Calculated properties

compound & space group & case & theory & remark & result \\
\hline
MoS2 & - & recoiling Mo atom, 2H polytype, bonded to 6 S, 150-atom cell at 0 K, at r2SCAN+rVV10's lattice, kicked along [-0.32 1 -0.68 -0.47], 16° from pointing at a bonded neighbour, on a line that passes 0.7 Å from the S atom 2.3 Å ahead & r²SCAN molecular dynamics & not checked against measurements & stored energy of the relaxed damage for a recoil energy of 22.6 eV 6.01 eV; stored energy of the relaxed damage for a recoil energy of 24.8 eV 11.13 eV \\
HfO₂ (hafnia) & - & recoil event initiated on the oxygen sublattice, monoclinic baddeleyite structure with a < b < c and β = 99°, knocked-on atom with 3 bonded Hf neighbours, 192-atom cell, 0 K, initial velocity along [0.28 -0.91 -1], 45° from aiming at a bonded neighbour, path missing the O atom 2.5 Å ahead by 0.3 Å, single trajectory after a 39.1 eV recoil & PBEsol on r²SCAN geometries & not checked against measurements & stored defect energy after relaxation 4.86 eV \\
GaSb (gallium antimonide) & No. 216 & recoil event initiated on the gallium sublattice, E_recoil = 7.57 eV, single run, T = 0 K, N = 144 atoms, CN = 4 (Sb), PKA direction [-1 1 0.2], 43° off the PKA→Sb bond vector, impact parameter b = 0.6 Å to Ga 4.3 Å ahead & r²SCAN & not checked against measurements & stored defect energy after relaxation 4.07 eV \\
SiC (silicon carbide) & No. 186 & recoil event initiated on the silicon sublattice, polytype 4H, PKA site: one of the inequivalent sites, coordination: 4 C, cell: 192 atoms, 0 K, recoil angle: ~3° to [0001̄] and 68° to a bonded neighbor's direction, impact parameter: 0.2 Å to C at 3.1 Å along the recoil axis, recoil energy: 42.8 eV, one trajectory & HSE06 on r²SCAN geometries & not checked against measurements & stored defect energy after relaxation 6.44 eV \\
AlF₃ (aluminium fluoride) & - & recoil event initiated on the aluminum sublattice, α-AlF₃ (176 atoms, 0 K), recoil from a site with 6 F neighbours, about 3° from [101̄0], 40° from the closest bond, line passing 1.1 Å from the F atom 1.4 Å along the path, one MD trajectory after a 81 eV kick & PBEsol on r²SCAN geometries & not checked against measurements & stored defect energy after relaxation 7.25 eV \\
AlSb & F-43m & recoiling Al atom, bonded to 4 Sb, 144-atom cell at 0 K, kicked along [0.27 -0.77 1], 48° from pointing at a bonded neighbour, on a line that passes 1.1 Å from the Al atom 4.2 Å ahead, one trajectory after a recoil of 9.95 eV & r²SCAN & not checked against measurements & stored defect energy after relaxation 4.65 eV \\
InP & F-43m & recoiling P atom, bonded to 4 In, 144-atom cell at 0 K, kicked along [-0.2 -1 -0.57], 29° from pointing at a bonded neighbour, on a line that passes 1.2 Å from the In atom 2.2 Å ahead, one trajectory after a recoil of 14.3 eV & r²SCAN & not checked against measurements & stored defect energy after relaxation 5.24 eV \\
GaN (gallium nitride) & No. 186 & recoil event initiated on the nitrogen sublattice, wurtzite, PKA bonded to 4 Ga, 192-atom supercell at 0 K, recoil direction [-1 0.57 0.43 0.55], 33° from the direction to a bonded neighbor, impact parameter 1.1 Å with the Ga atom 1.6 Å ahead & r²SCAN molecular dynamics & not checked against measurements & stored energy of the relaxed damage for a recoil energy of 17.2 eV 8.21 eV \\